Simulation summary

With HSE06 on r2SCAN geometries, we obtain for an O atom (bonded to 4 Zn; 3.82 Å from the defect) at interstitial H (charge -1; as a hydroxyl; nearest metals Zn at 2.4 Å, In at 2.5 Å, Zn at 2.5 Å, Zn at 2.9 Å and Ga at 3.1 Å) in a-InGaZnO$_4$ at a low density of 4.75 g/cm³ (remark: such values missed their lab check; a learned potential made the glass; metals trap two of the electrons, and in HSE06 such forms are almost never as stable as charge +1) an electric quadrupole coupling constant C_Q of the O-17 nucleus of 1.68 MHz.
With r2SCAN meta-GGA, we obtain for an O atom (bonded to 1 In, 1 Ga and 1 Zn; 2.87 Å from the defect) at an O vacancy holding one H (charge -1; as H on metal; the missing O was bonded to 2 In, 1 Ga and 1 Zn; nearest metals In at 2.0 Å, In at 2.2 Å, Ga at 2.2 Å, Zn at 2.3 Å and Ga at 3.5 Å) in amorphous In-Ga-Zn oxide (In:Ga:Zn = 1:3:2) (remark: such values missed their lab check; a learned potential made the glass; metals trap two of the electrons, and in HSE06 such forms are almost never as stable as charge +1) an electric quadrupole coupling constant C_Q of the O-17 nucleus of 4.64 MHz and a quadrupolar asymmetry parameter η$_Q$ of 0.65.
Calculations on an O atom (neighbours Ga at 1.79 Å (which has 4 O), In at 2.09 Å (6 O); 3.47 Å from the defect) at an O vacancy (charge +2; the missing O was bonded to 1 In, 1 Ga and 1 Zn; nearest metals In at 2.8 Å, Zn at 2.9 Å, Ga at 3.1 Å, In at 3.3 Å and Ga at 3.5 Å) in amorphous 2:3:1 indium-gallium-zinc oxide with LAK on r2SCAN geometries (remark: such values missed their lab check; a learned potential made the glass; includes a lasting rearrangement of the glass) yield an electric quadrupole coupling constant C_Q of the O-17 nucleus of -5.19 MHz and a quadrupolar asymmetry parameter η$_Q$ of 0.65.
Calculations on an O atom (bonded to 2 In and 2 Zn; 3.67 Å from the defect) at interstitial H (charge -1; as a hydroxyl; nearest metals Zn at 2.6 Å, In at 2.7 Å, In at 2.8 Å, Zn at 2.9 Å and In at 3.1 Å) in amorphous In-Zn-O with In:Zn = 2:1 with HSE06 on r2SCAN geometries (remark: such values missed their lab check; a learned potential made the glass; it may ionize in a larger cell; metals trap two of the electrons, and in HSE06 such forms are almost never as stable as charge +1) yield an electric quadrupole coupling constant C_Q of the O-17 nucleus of -2.97 MHz.